{"formula": "Si(100)-(2×1):H with one H on each dimer atom", "case": "etch step (*Si)2SiF2 + HF(g) + NH3(g) → (*Si)SiF3 + *SiH + NH3(g) (HF breaking the Si-Si back bond, with NH3 as the proton's relay; once the site has reacted with 1 HF), 1.18 nm² surface cell", "xc": "ωB97M-V//r2SCAN+rVV10 with a CCSD(T) cluster correction", "remark": "r2SCAN+rVV10 missed its lab check on barriers", "intrinsic activation energy (relative to the adsorbed reactant) [eV]": 0.69, "ΔETS (relative to the separated reactants) [eV]": -0.18, "reverse activation barrier relative to the adsorbed products [eV]": 1.33}
{"formula": "fluorine-terminated (0001) surface of α-quartz SiO2 (9.7 F atoms per nm²)", "case": "etch step (*O)SiF3 + COF2(g) → *OCOF + SiF4(g) (COF2 breaking the last Si-O back bond; once the site has reacted with 1 HF), 1.44 nm² surface cell", "xc": "r2SCAN+rVV10", "remark": "this method missed its lab check on barriers", "energy barrier from the adsorbed reactants to the transition state [eV]": 2.46, "ΔETS vs. isolated reactants [eV]": 2.16, "Ea,rev (from adsorbed products) [eV]": 2.71, "max(E_later − E_earlier) over all pairs of states on the reaction pathway, desorption included [eV]": 2.46}